First-principles data

NHN* dissociation to N₂* + H* at the (211) surface of iridium by harmonic transition-state theory on r2SCAN+rVV10//rev-vdW-DF2 (remark: the same calculation in rev-vdW-DF2 missed its lab check on barriers) => log10(k_f/s⁻¹) at 200 °C 6.8, log10(k_f/s⁻¹) at 300 °C 8.0, log10(k_f/s⁻¹) at 400 °C 8.8, log10 of the reverse rate constant in s⁻¹ at 300 °C, per site at unit coverages -3.7
dissociation of SiH₃OC(CH₃)(CHC(CH₃)(O))* into acac* and SiH₃* on Si-terminated RhSi(011) (MnP structure, b < a < c setting), acac: acetylacetonate by harmonic transition-state theory on r2SCAN+rVV10//rev-vdW-DF2 (remark: the same calculation in rev-vdW-DF2 missed its lab check on barriers; a lower, chelated state may have been missed; DFT didn't follow the whole path) => log10(k_f/s⁻¹) at 200 °C 5.0, log10(k_f/s⁻¹) at 300 °C 6.5, log10(k_f/s⁻¹) at 400 °C 7.6
CH₃CH* dissociation to CH₃C* + H* at the (211) surface of rhodium by harmonic transition-state theory on rev-vdW-DF2 (remark: this method missed its lab check on barriers) => log10(k_f/s⁻¹) at 200 °C 11.6, log10(k_f/s⁻¹) at 300 °C 11.8, log10(k_f/s⁻¹) at 400 °C 11.9, log10 of the reverse rate constant in s⁻¹ at 300 °C, per site at unit coverages 5.9
HCHO* dissociation to CH₂* + O* at the (0001) surface of ruthenium by harmonic transition-state theory on optB88-vdW//rev-vdW-DF2 (remark: the same calculation in rev-vdW-DF2 missed its lab check on barriers) => log10(k_f/s⁻¹) at 200 °C 5.2, log10(k_f/s⁻¹) at 300 °C 6.7, log10(k_f/s⁻¹) at 400 °C 7.7, log10 of the reverse rate constant in s⁻¹ at 300 °C, per site at unit coverages -3.6, log10 of the reactive sticking probability at 300 °C -0.1
formation of CN* and adsorbed atomic carbon from CCN* on silicon-terminated PtSi(011) in the b < a < c cell setting by harmonic transition-state theory on RPBE//rev-vdW-DF2 (remark: the surface itself rearranges) => log10(k_f/s⁻¹) at 200 °C -12.2, log10(k_f/s⁻¹) at 300 °C -7.8, log10(k_f/s⁻¹) at 400 °C -4.8, log10 of the reverse rate constant in s⁻¹ at 300 °C, per site at unit coverages -1.8
surface reaction Ti(CH₂)Cl₃_ads → TiCl₃_ads + CH₂_ads on C54 TiSi₂(111), Si termination by harmonic transition-state theory on RPBE//rev-vdW-DF2 => log10(k_f/s⁻¹) at 200 °C 10.7, log10(k_f/s⁻¹) at 300 °C 11.0, log10(k_f/s⁻¹) at 400 °C 11.2, log10 of the reverse rate constant in s⁻¹ at 300 °C, per site at unit coverages 9.6
dissociation of adsorbed NbCl₄ into NbCl₃* and Cl* on Si-terminated NbSi₂(101̄2) by harmonic transition-state theory on optB88-vdW//rev-vdW-DF2 (remark: the same calculation in rev-vdW-DF2 missed its lab check on barriers; the saddle is mainly another motion than the bond's breaking) => log10(k_f/s⁻¹) at 200 °C 11.9, log10(k_f/s⁻¹) at 300 °C 12.1, log10(k_f/s⁻¹) at 400 °C 12.2
the reaction AlH(CH3)2F* → AlH(CH3)2* + F* on Al-terminated Al3Ta(110) by harmonic transition-state theory on RPBE//rev-vdW-DF2 => log10(k_f/s⁻¹) at 200 °C 4.2, log10(k_f/s⁻¹) at 300 °C 5.7, log10(k_f/s⁻¹) at 400 °C 6.7, log10 of the reverse rate constant in s⁻¹ at 300 °C, per site at unit coverages 10.3
COH(ads) → CO(ads) + H(ads) on ε-TaN(101̄1) (N termination) by harmonic transition-state theory on optB88-vdW//rev-vdW-DF2 (remark: the same calculation in rev-vdW-DF2 missed its lab check on barriers) => log10(k_f/s⁻¹) at 200 °C 8.4, log10(k_f/s⁻¹) at 300 °C 9.1, log10(k_f/s⁻¹) at 400 °C 9.7, log10 of the reverse rate constant in s⁻¹ at 300 °C, per site at unit coverages -0.9
*Al(CH₃CH(CH₂)CH₃)2(Me-amd) → *Al(CH₃CH(CH₂)CH₃)2 + *Me-amd over RhAl(110) (Al/Rh-terminated), Me-amd: N,N'-dimethylacetamidinate by harmonic transition-state theory on RPBE//rev-vdW-DF2 (remark: the reactant is unbound in this method, so this means little) => log10(k_f/s⁻¹) at 200 °C 13.0, log10(k_f/s⁻¹) at 300 °C 13.1, log10(k_f/s⁻¹) at 400 °C 13.1
reaction MoCp2* + O* → Mo(Cp)* + cyclo[CH(O)CHCHCHCH]* on Mo(321) by harmonic transition-state theory on r2SCAN+rVV10//rev-vdW-DF2 (remark: the same calculation in rev-vdW-DF2 missed its lab check on barriers; the barrier may be far too high, as the path may not begin at the reactant's lowest pose; only an estimate, as no saddle converged) => log10 k_fwd (s⁻¹ per site, unit coverages) at 200 °C -18.9, log10 k_fwd (s⁻¹ per site, unit coverages) at 300 °C -13.2, log10 k_fwd (s⁻¹ per site, unit coverages) at 400 °C -9.1, log10 of the reverse rate constant in s⁻¹ at 300 °C, per site at unit coverages 1.2
splitting of surface-bound SiN into adsorbed nitrogen and silicon atoms on Al/Ni-terminated NiAl(110) by harmonic transition-state theory on RPBE//rev-vdW-DF2 => log10(k_f/s⁻¹) at 200 °C 2.1, log10(k_f/s⁻¹) at 300 °C 4.1, log10(k_f/s⁻¹) at 400 °C 5.4, log10 of the reverse rate constant in s⁻¹ at 300 °C, per site at unit coverages 7.9
reaction Cu(iPr-amd)* → Cu* + iPr-amd* on Al-terminated θ-CuAl2(001) precovered with 6.6 CH3 per nm², 1.83 nm² cell, iPr-amd: N,N'-diisopropylacetamidinate by harmonic transition-state theory on optB88-vdW//rev-vdW-DF2 (remark: the same calculation in rev-vdW-DF2 missed its lab check on clean surfaces' barriers; the surface itself rearranges; the layer rearranges into a higher form than its reference, and a lower one may exist; may be too fast, as any rise to the separated fragments isn't counted) => log10(k_f/s⁻¹) at 200 °C -0.1, log10(k_f/s⁻¹) at 300 °C 2.1, log10(k_f/s⁻¹) at 400 °C 3.7, log10 of the probability of reaction per impinging gas molecule at 300 °C, provided the layer does not block it 0.0
dissociation of adsorbed MoO₂(NH₃)Br₂ into adsorbed MoO₂(NH₂)Br₂ and H on Mo/N-terminated β-Mo₂N(001) by harmonic transition-state theory on rev-vdW-DF2 (remark: this method missed its lab check on barriers; a much lower path may exist) => log10(k_f/s⁻¹) at 200 °C -6.2, log10(k_f/s⁻¹) at 300 °C -2.9, log10(k_f/s⁻¹) at 400 °C -0.5, log10 of the reverse rate constant in s⁻¹ at 300 °C, per site at unit coverages -1.9
I loss from SiFI₂* to give SiFI* and I* on the Si-terminated (101̄1) facet of hexagonal-phase MoSi₂ by harmonic transition-state theory on r2SCAN+rVV10//rev-vdW-DF2 (remark: the same calculation in rev-vdW-DF2 missed its lab check on barriers; an adsorbate has partly split; the surface itself rearranges) => log10(k_f/s⁻¹) at 200 °C 11.2, log10(k_f/s⁻¹) at 300 °C 11.4, log10(k_f/s⁻¹) at 400 °C 11.6
the reaction SiI3OC(CH3)(CHC(CH3)(O))* → acac* + SiI3* on Co/Si-terminated CoSi(100), acac: acetylacetonate by harmonic transition-state theory on r2SCAN+rVV10//rev-vdW-DF2 (remark: the same calculation in rev-vdW-DF2 missed its lab check on barriers; a lower, chelated state may have been missed; only an estimate, as no saddle converged; the slab's lower magnetic state isn't used; further bonds break past the saddle) => log10(k_f/s⁻¹) at 200 °C 6.4, log10(k_f/s⁻¹) at 300 °C 7.8, log10(k_f/s⁻¹) at 400 °C 8.7
bond scission of adsorbed C₂H₅ that gives CH₃* and CH₂* on the Si-terminated (110) surface of Mo₃Si by harmonic transition-state theory on rev-vdW-DF2 (remark: this method missed its lab check on barriers) => log10(k_f/s⁻¹) at 200 °C -7.1, log10(k_f/s⁻¹) at 300 °C -3.8, log10(k_f/s⁻¹) at 400 °C -1.4, log10 of the reverse rate constant in s⁻¹ at 300 °C, per site at unit coverages -2.3
reaction W((CH3)3CN)2(N(CH3)2)2* → W((CH3)3CN)2(N(CH3)2)* + N(CH3)2* on W(110) by harmonic transition-state theory on r2SCAN+rVV10//rev-vdW-DF2 (remark: the same calculation in rev-vdW-DF2 missed its lab check on barriers) => log10(k_f/s⁻¹) at 200 °C 12.1, log10(k_f/s⁻¹) at 300 °C 12.4, log10(k_f/s⁻¹) at 400 °C 12.6, log10 of the reverse rate constant in s⁻¹ at 300 °C, per site at unit coverages 1.3, log10 of the reactive sticking probability at 300 °C 0.0
decomposition C₂H₅* → CH₃CH* + H* over Ni-terminated δ-Ni₂Si(100), indexed with b < a < c by harmonic transition-state theory on r2SCAN+rVV10//rev-vdW-DF2 (remark: the same calculation in rev-vdW-DF2 missed its lab check on barriers) => log10(k_f/s⁻¹) at 200 °C 6.5, log10(k_f/s⁻¹) at 300 °C 7.7, log10(k_f/s⁻¹) at 400 °C 8.5, log10 of the reverse rate constant in s⁻¹ at 300 °C, per site at unit coverages 10.5
dissociation of adsorbed SiFI into SiI* and F* on Si-terminated CoSi₂(111) by harmonic transition-state theory on r2SCAN+rVV10//rev-vdW-DF2 (remark: the same calculation in rev-vdW-DF2 missed its lab check on barriers) => log10(k_f/s⁻¹) at 200 °C 2.9, log10(k_f/s⁻¹) at 300 °C 4.7, log10(k_f/s⁻¹) at 400 °C 5.9, log10 of the reverse rate constant in s⁻¹ at 300 °C, per site at unit coverages 4.3
reaction Ni(cyclo[CCHCHCHCH])(CH2CHCH2)* → Ni(CH2CHCH2)* + cyclo[CCHCHCHCH]* on Ni/Si-terminated NiSi(111) by harmonic transition-state theory on r2SCAN+rVV10//rev-vdW-DF2 (remark: the same calculation in rev-vdW-DF2 missed its lab check on barriers; the barrier may be far too high, as the path may not begin at the reactant's lowest pose; DFT didn't follow the whole path) => log10(k_f/s⁻¹) at 200 °C 7.4, log10(k_f/s⁻¹) at 300 °C 8.3, log10(k_f/s⁻¹) at 400 °C 8.8, log10 of the reverse rate constant in s⁻¹ at 300 °C, per site at unit coverages 2.3
the reaction AlH2(N(CH3)2)* → AlH(N(CH3)2)* + H* on Al-terminated RuAl(100) by harmonic transition-state theory on optB88-vdW//rev-vdW-DF2 (remark: the same calculation in rev-vdW-DF2 missed its lab check on barriers) => log10(k_f/s⁻¹) at 200 °C 4.2, log10(k_f/s⁻¹) at 300 °C 5.8, log10(k_f/s⁻¹) at 400 °C 6.9, log10 of the reverse rate constant in s⁻¹ at 300 °C, per site at unit coverages 9.8, log10 of the reactive sticking probability at 300 °C 0.0
the reaction Ni(CH3N(CH3)CH2CHN(CH3)CH3)Cl2* → NiCl2* + CH3N(CH3)CH2CHN(CH3)CH3* on Si-terminated NiSi2(111) by harmonic transition-state theory on optB88-vdW//rev-vdW-DF2 (remark: the same calculation in rev-vdW-DF2 missed its lab check on barriers; the path may rise further; only an estimate, as no saddle converged) => log10(k_f/s⁻¹) at 200 °C 12.2, log10(k_f/s⁻¹) at 300 °C 12.2, log10(k_f/s⁻¹) at 400 °C 12.2, log10 of the reverse rate constant in s⁻¹ at 300 °C, per site at unit coverages -1.8
elementary step *CH + *O → *C + *OH over Co(0001) by harmonic transition-state theory on RPBE//rev-vdW-DF2 => log10 k_fwd (s⁻¹ per site, unit coverages) at 200 °C -4.0, log10 k_fwd (s⁻¹ per site, unit coverages) at 300 °C -1.0, log10 k_fwd (s⁻¹ per site, unit coverages) at 400 °C 1.2, log10 of the reverse rate constant in s⁻¹ at 300 °C, per site at unit coverages 5.0
the reaction ScCpCl* → ScCl* + (Cp)* on Al/Sc-terminated Al3Sc(111) by harmonic transition-state theory on rev-vdW-DF2 (remark: this method missed its lab check on barriers; DFT didn't follow the whole path) => log10(k_f/s⁻¹) at 200 °C -4.6, log10(k_f/s⁻¹) at 300 °C -1.6, log10(k_f/s⁻¹) at 400 °C 0.5, log10 of the reverse rate constant in s⁻¹ at 300 °C, per site at unit coverages 6.7
scission of chemisorbed C₂H₂ into adsorbed CHC and adsorbed H on CsCl-type RuSi(110) with Ru/Si termination by harmonic transition-state theory on RPBE//rev-vdW-DF2 => log10(k_f/s⁻¹) at 200 °C 1.7, log10(k_f/s⁻¹) at 300 °C 3.9, log10(k_f/s⁻¹) at 400 °C 5.4, log10 of the reverse rate constant in s⁻¹ at 300 °C, per site at unit coverages 5.7, log10 of the reactive sticking probability at 300 °C -4.3
the reaction TiH(CH3)Cl2* → Ti(CH3)Cl2* + H* on Al-terminated Al3Ti(110) by harmonic transition-state theory on RPBE//rev-vdW-DF2 => log10(k_f/s⁻¹) at 200 °C 6.3, log10(k_f/s⁻¹) at 300 °C 7.6, log10(k_f/s⁻¹) at 400 °C 8.6, log10 of the reverse rate constant in s⁻¹ at 300 °C, per site at unit coverages 10.6
reaction Ni(CH2CHCH2)(Cp)* + H* → Ni(CH2CHCH2)* + CpH* on Ni(111) by harmonic transition-state theory on optB88-vdW//rev-vdW-DF2 (remark: the same calculation in rev-vdW-DF2 missed its lab check on barriers; the path may rise further; a lower path, on which other bonds change too, may exist; only an estimate, as no saddle converged) => log10 k_fwd (s⁻¹ per site, unit coverages) at 200 °C 7.3, log10 k_fwd (s⁻¹ per site, unit coverages) at 300 °C 8.1, log10 k_fwd (s⁻¹ per site, unit coverages) at 400 °C 8.7, log10 of the reverse rate constant in s⁻¹ at 300 °C, per site at unit coverages 0.6
BH₂Cl* dissociation to BHCl* + H* at the (111) surface of copper by harmonic transition-state theory on optB88-vdW//rev-vdW-DF2 (remark: the same calculation in rev-vdW-DF2 missed its lab check on barriers) => log10(k_f/s⁻¹) at 200 °C 7.8, log10(k_f/s⁻¹) at 300 °C 8.7, log10(k_f/s⁻¹) at 400 °C 9.4, log10 of the reverse rate constant in s⁻¹ at 300 °C, per site at unit coverages 11.0, log10 of the reactive sticking probability at 300 °C -0.4
reaction Co(Me-amd)* + H* → Co* + HMe-amd* on Al/Co-terminated CoAl(110), HMe-amd: N,N'-dimethylacetamidine, Me-amd: N,N'-dimethylacetamidinate by harmonic transition-state theory on rev-vdW-DF2 (remark: this method missed its lab check on barriers; the program warned about an electronic state) => log10 k_fwd (s⁻¹ per site, unit coverages) at 200 °C -1.2, log10 k_fwd (s⁻¹ per site, unit coverages) at 300 °C 1.4, log10 k_fwd (s⁻¹ per site, unit coverages) at 400 °C 3.2, log10 of the reverse rate constant in s⁻¹ at 300 °C, per site at unit coverages 6.7
reaction Ti(CH3CH(CH3)O)2* + H* → Ti(CH3CH(CH3)O)* + CH3CH(CH3)OH* on Al-terminated γ-TiAl(110) by harmonic transition-state theory on RPBE//rev-vdW-DF2 (remark: may include the slab's own magnetism; the saddle is only one stage's, and another may be higher; DFT didn't follow the whole path) => log10 k_fwd (s⁻¹ per site, unit coverages) at 200 °C -9.2, log10 k_fwd (s⁻¹ per site, unit coverages) at 300 °C -5.1, log10 k_fwd (s⁻¹ per site, unit coverages) at 400 °C -2.3
reaction Al(EtCp)(CH3)* → Al(CH3)* + (EtCp)* on Al/Ir-terminated IrAl(110) by harmonic transition-state theory on RPBE//rev-vdW-DF2 => log10(k_f/s⁻¹) at 200 °C 9.8, log10(k_f/s⁻¹) at 300 °C 10.4, log10(k_f/s⁻¹) at 400 °C 10.8, log10 of the reverse rate constant in s⁻¹ at 300 °C, per site at unit coverages 7.7